DFT results

Formula; Space group; System; Functional; Calculated band gap Eg [eV]
BiInO₂; C2/m; -; HLE17; 0.0
Zr6ScGa2P3; C2/m; -; HSE06 hybrid DFT; 0.0
In₂LaNaBr₆; R3; -; GW (G0W0@r2SCAN); 5.6
IrSi2; P-62m; on the lattice of IrGa2; optB88-vdW; 0.0
In₂AuAg; P4/mmm; under 10 GPa; r2SCAN meta-GGA; 0.0
CaCdSe2; R-3m; on the lattice of CaMgSe2; AM05; 1.9
Zn₂TaSb; I-4m2; -; DFT (PBEsol); 0.0
Bi₂SnGa₄Se; I-42m; -; DFT (PBEsol); 0.0
CdFr₂H₄; I4/mmm; -; HLE17; 3.0
Ti₃SSe₃Te₂; P3m1; -; HSE12s+SOC; 0.0
YAlN2; P3m1; -3% uniaxial strain along [1-100]; HSE06 hybrid DFT; 2.8
FeMn₂Ta₃; P4/mmm; lattice fixed to that of V₃Mn₂Fe; DFT (PBEsol); 0.0